DFT results

* Rb2CaF2I2 (I4/mmm): DD-r2SCANH calculated smallest direct gap 6.775 eV
* monoclinic HgN2 (C2/m), P = 1 GPa: r2SCAN meta-GGA (remark: doubtful: so small a gap may close between the k-points) calculated band gap 0.09 eV